Compound	Symmetry	Case	Functional	Remark	Result	measured
Cs3ClBr2	P-3m1	(10-10) surface, 8.7 Å film	PBEsol+D3(BJ)	-	calculated E$_g$ 3.57 eV	-
tetragonal Ga$_2$Se$_2$Te	I4$_1$md, #109	-	LDA	-	calculated maximum bandgap in the neighbourhood of the Fermi energy 1.541 eV; calculated energy of the lowest unoccupied state relative to the highest occupied state 1.541 eV	-
MgSc2Zn	P4/mmm	(110) surface, 4.7 Å film	r²SCAN	-	E$_{vac}$ − E$_F$ 3.59 eV	-
tetragonal Rb$_2$PdBr$_4$Cl$_2$	I4/mmm, #139	-	HSE06	-	volume per atom 31.9 Å³ per atom	-
Cu2ZnSiS2Te2	Fmm2	Bi substituting for Te, 1 in 8	r²SCAN	-	substitutional energy 1.35 eV	-
tetragonal Sr$_4$ZnIn	P4/mmm, #123	-	r2SCAN-L	-	DOS near E$_F$ (about ±0.4 eV) 0.814 states/eV per atom	-
B2 PdAl	Pm$\bar{3}$m, #221	Sn substitutional on Pd, 6.25% Sn	OFR2	-	DOS near E$_F$ (about ±0.4 eV) 0.290 states/eV per atom	-
Cu3Au-type Pt$_3$In	-	Y substitutional on In, 25% Y	PBEsol	-	DOS near E$_F$ (about ±0.4 eV) 0.648 states/eV per atom	-
BaCuSn	P4/nmm	(100) surface, 11.7 Å film	r²SCAN	-	mean distance to the closest neighbouring atom 2.858 Å; slab thickness between the outermost nuclei 9.822 Å; minimum distance between any two atoms 2.590 Å	-
monoclinic Zr$_5$NbC$_5$ (100)	C2/m, #12	9.8 Å film	r²SCAN	-	E$_{vac}$ − E$_F$ 3.26 eV	-
BeHg5Te6	Cm	(010) surface, 6.7 Å film	PBEsol	-	E$_{vac}$ − E$_{CBM}$ 3.98 eV	-
trigonal CsCaInBr$_6$	P312, #149	-	PET-OMat-S (machine-learned potential)	-	Hill shear modulus 4.03 GPa; Young's modulus E in the Hill approximation 10.67 GPa; elastic modulus C$_{11}$ 20.97 GPa; elastic modulus C$_{12}$ 10.97 GPa; elastic modulus C$_{13}$ 7.16 GPa; elastic modulus C$_{33}$ 9.45 GPa	-
ε-HFeO$_2$ (100)	Pmn2$_1$, #31	8.3 Å film	SevenNet-l3i5 (machine-learned potential)	-	γ$_{surf}$ 1.12 J/m²	HFeO2 (lepidocrocite (γ), Cmcm): mean surface energy = 0.62 J/m² (surface enthalpy, unhydrated surface)
monoclinic Sr$_2$Sn$_2$SeS$_3$	Cm, #8	-	HSE06	-	mean interatomic distance between sulfur and its 6 nearest neighbouring atoms 3.022 Å; mean interatomic distance between selenium and its 6 nearest neighbouring atoms 3.052 Å	-
triclinic GaAl$_2$N$_2$P	P1, #1	neutral P vacancy defect (next to 3 Al and 1 Ga), 24-atom cell, from the pure elements	r²SCAN	-	energy of formation 2.30 eV	-
MnFeBr4	R-3m	neutral H interstitial, 24-atom cell	r2SCAN+rVV10	-	degree of spin polarisation around E$_F$ -100 %; total magnetization of the cell 35 Bohr magnetons; maximum local spin moment 4.593 Bohr magnetons	-
rhombohedral Co$_4$NiCu$_3$	R$\bar{3}$m, #166	neutral Cu-on-Co antisite defect (next to 6 Co, 4 Cu and 2 Ni), 32-atom cell	r²SCAN	-	DOS near E$_F$ (about ±0.4 eV) 0.783 states/eV per atom; degree of spin polarisation around E$_F$ -65.15 %; total magnetization of the cell 29.2 Bohr magnetons; maximum local spin moment 1.983 Bohr magnetons	-
tetragonal CaWO$_4$ (100)	I4$_1$/amd, #141	11.0 Å film	LDA	doubtful: it includes the strain energy of another functional's geometry	γ$_{surf}$ 0.47 J/m²	-
tetragonal BPSe$_4$	I$\bar{4}$, #82	-	TM	-	electron effective mass m* 0.96 m0	-
cubic Sr$_4$Po$_3$S	Pm$\bar{3}$m, #221	-	HSE06	-	polycrystalline shear wave velocity 1.950 km s⁻¹; Debye temperature Θ$_D$ from the average sound velocity 192.7 K	-
triclinic InGa$_3$PSb$_3$	P1, #1	-	PBEsol	doubtful: it relaxed to a cell whose proportions differ from the given one's by over 8%; without LO-TO splitting	highest-frequency Γ mode without LO–TO splitting 310 1/cm	-
Hf4ZrSe8Te2	Cm	-	r2SCAN+D3(BJ)	-	volume per atom 26.5 Å³ per atom	-
monoclinic AgAuAl$_2$O$_4$	C2/m, #12	-	PBEsol	-	hole effective mass (harmonic mean over directions) 0.466 m0; energy relative to the composition-weighted average of AgAlO$_2$ and AuAlO$_2$ in their P63/mmc forms -14.42 meV/atom	-
Sc2BiSbO8	Cmmm	(010) surface, 10.4 Å film	HISS	doubtful: it includes the strain energy of another functional's geometry	γ$_{surf}$ 0.78 J/m²	-
ZrCu2Zn	Fm-3m	neutral Zr vacancy, 32-atom cell	r²SCAN	-	DOS near E$_F$ (about ±0.4 eV) 0.479 states/eV per atom	-
orthorhombic Y$_4$Ga$_3$Al	Pmm2, #25	neutral Al interstitial, 32-atom cell, from the pure elements	r²SCAN	doubtful: a label or description may not fit the structure that was computed	energy of formation 0.80 eV	-
orthorhombic VF$_3$	Pnma, #62	-	r²SCAN	-	E$_f$ -3.28 eV per atom	VF3 (R-3c): formation enthalpy = -319 kcal/mol (298 K)
monoclinic Ba$_2$GeBi$_2$ (010)	C2/m, #12	6.9 Å film	r²SCAN	-	calculated E$_g$ 0.33 eV	-
Pb4SSe3	P21/m	-	r2SCAN0	-	calculated maximum bandgap in the neighbourhood of the Fermi energy 1.592 eV; calculated energy of the lowest unoccupied state relative to the highest occupied state 1.592 eV	-
NaBC	P63/mmc	(11-20) surface, 7.0 Å film	HSE06	-	E$_{vac}$ − E$_{CBM}$ 1.47 eV	-
cubic ScAgCuIn	F$\bar{4}$3m, #216	Pt substitutional on Cu, 1 in 8	optB88-vdW	-	DOS near E$_F$ (about ±0.4 eV) 0.417 states/eV per atom	-
cubic Mg$_8$SiGe$_3$	Pm$\bar{3}$m, #221	neutral Mg vacancy defect, 24-atom cell	r²SCAN	-	mean radial shift ⟨Δr⟩ of the defect's first neighbours (negative if inward) 0.044 Å; largest host-atom relaxation distance 0.137 Å	-